Computed values

GaP, (11-20) thin film, roughly 8 Å in thickness, outermost P sites occupied by Sb | GGA-PBE | CBM depth below vacuum: 3.7 eV
NaGdSSe (11-20) (R3m), 6.1 Å slab | GGA-PBEsol | E_vac − E_VBM: 4.4 eV
C54 TiSi2 (Fddd), (100) surface, 7.1 Å film | GGA-PBE | near-Fermi-level density of states (DOS, window half-width ≈ 0.2 eV): 0.623 states/eV per atom
ZrSnS4 (P2/m) | DFT-LDA | mean atomic volume: 21 A^3/atom
Zr₂GaBiTe₂ (P-4m2) | optB86b-vdW (remark: doubtful) | near-Fermi-level density of states (DOS, window half-width ≈ 0.4 eV): 0.277 states/eV per atom
Si-III (001), H-passivated thin film, t = 10.0 Å | GGA-PBE | E_vac − E_VBM: 4.3 eV
TaTiO₄ (Cmmm) | r2SCAN meta-GGA | net magnetization: 0.1 μB per atom
MoSi₂C₃ (010) (Imm2), 19.3 Å slab | DFT-LDA | near-Fermi-level density of states (DOS, window half-width ≈ 0.2 eV): 0.391 states/eV per atom
InAlSb₂ (11-20) (P3m1), 4.5 Å slab | SCAN (remark: doubtful: it includes the strain energy of another functional's geometry) | surface energy γ: 0.4 J m⁻²
SiGeCO₆ (P2) | DFT-LDA (remark: doubtful) | mh* (harmonic average over directions): 1.621 m_e
CrMo3C2N2 (P-6m2), (11-20) surface, 7.1 Å film | r2SCAN meta-GGA (remark: doubtful) | E_vac − EF: 4.0 eV
LaAl₂Pb₂ (P-3m1) | SevenNet-0 (machine-learned potential) (remark: without LO-TO splitting) | ω_max(Γ): 223 1/cm
MgZnO₂ (P3m1), neutral Mg antisite on the Zn site (site 1 of 3), 36-site supercell | HSE06@PBE | calculated widest band gap in the vicinity of the Fermi level: 3.516 eV | calculated energy of the lowest unoccupied state relative to the highest occupied state: 3.516 eV; vs measured: Mg0.5Zn0.5O (alloy): band gap 4.5 eV (film, metastable solid solution)
ZnHg₃Te₄ (P-43m) | GGA-PBEsol (remark: doubtful: the k-mesh, or the interpolation on it, may be too coarse) | GH: 12.54 GPa | Young's modulus E in the Hill approximation: 34.39 GPa | Poisson's ratio (Hill): 0.371 | longitudinal wave velocity of the polycrystalline aggregate: 2.869 km/s | vt (polycrystal): 1.300 km/s | ΘD (elastic): 136.2 K
LaPd2Ge2 (I4/mmm), Ga substituting for Ge, 10% Ga | GGA-PBEsol | near-Fermi-level density of states (DOS, window half-width ≈ 0.4 eV): 0.606 states/eV per atom
Zn₃CdTe₂Se₂ (Fmm2) | Stillinger-Weber (force field) | vt (polycrystal): 2.267 km/s | ΘD (elastic): 252.1 K
Sn₃Si₅ (I-42m) | PET-OMAD-S (machine-learned potential) (remark: doubtful: the cell and its end members may not have kept one structure) | mixing energy relative to Sn and Si in the I41/amd structure: 177.5 meV per atom
AgP₂ (001) (P2₁/c), 14.5 Å slab | HSE06@PBE | calculated energy gap: 0.7 eV
MgMnS₂ (010) (Cm), 5.5 Å slab | HSE06 hybrid DFT (remark: not the ground state) | CBM depth below vacuum: 3.2 eV
Sb₂Se₂Te (R3m), isolated sheet, thickness of 3 layers | r2SCAN+D3(BJ) | cleavage energy Ecl: 0.4 J m⁻²
Ti3CN2 (P-3m1), (10-10) surface, 7.8 Å film | GGA-PBEsol | near-Fermi-level density of states (DOS, window half-width ≈ 0.2 eV): 0.403 states/eV per atom
CsKAgGaF6 (F-43m) | r2SCAN meta-GGA (remark: doubtful) | mh* (harmonic average over directions): 2.651 m_e
A7 Sb (0001), 11.0 Å slab | PBEsol+SOC (remark: doubtful: it includes the strain energy of another functional's geometry) | surface energy γ: 0.3 J m⁻²
2H-WTe2 (P63/mmc), sheet, 3 layers | r2SCAN+rVV10 | E_vac − E_VBM: 4.8 eV
NaBi3 (P63/mmc), (0001) surface, 11.2 Å film | AM05 | E_vac − EF: 3.5 eV
hcp Pb (P63/mmc), (0001) surface, 14.6 Å film | PET-OMAD-S (machine-learned potential) | surface energy γ: 0.3 J m⁻²; vs measured: Pb (Fm-3m): mean surface energy 0.56 J/m² (generally measured just below the melting point)
Nb₄AlTe₈ (001) (F-43m), 16.9 Å slab | SevenNet-0 (machine-learned potential) | surface energy γ: 0.2 J m⁻²
omega-Zr (P6/mmm), (0001) surface, 5.2 Å film | PBEsol+SOC | calculated energy gap: 0.0 eV; vs measured: bulk Zr (ω, P6/mmm): band gap 0 eV (a metal, no gap)
MnP-type MoAs (001), 9.7 Å slab | PET-MAD-S 1.6 (machine-learned potential) | surface energy γ: 2.0 J m⁻²
Co₅O₈ (F-43m), Zn dopant on a Co site (4-fold site), 1 out of 10 | r2SCAN meta-GGA | net spin magnetic moment per cell: 0.010 μ_B | highest spin magnetic moment among all atomic sites: 2.680 μ_B
ZnCdNi₄O₈ (I-4m2) | MS2 (remark: doubtful: it includes the strain energy of another functional's geometry) | ΔEf: -1.2 eV per atom
W₃Mo₂ (100) (C2/m), 19.2 Å slab | r2SCAN meta-GGA | near-Fermi-level density of states (DOS, window half-width ≈ 0.2 eV): 0.611 states/eV per atom